Simulation summary

| Compound | Symmetry | System | Theory | Result |
|---|---|---|---|---|
| InHgAsTe | R3m | (10-11)-oriented surface | PBE | surface energy 0.33 J/m2 |
| UTaO5F | P-1 | (100) surface | r2SCAN+rVV10 | semilocal ionisation energy 9.13 eV; semilocal electron affinity 6.84 eV |